| Crystal | Space group | Method | Result |
|---|---|---|---|
| LaPtGaSi | Cmcm | r2SCAN | formation energy per atom -1.07 eV atom⁻¹ |
| Al2MoO10Te2 | Pnma | r2SCAN | mean atoms-in-molecules (AIM) basin volume for Al 3.2 Å^3; mean atoms-in-molecules (AIM) basin volume for Mo 9.3 Å^3; mean atoms-in-molecules (AIM) basin volume for Te 18.2 Å^3; mean atoms-in-molecules (AIM) basin volume for O 14.0 Å^3 |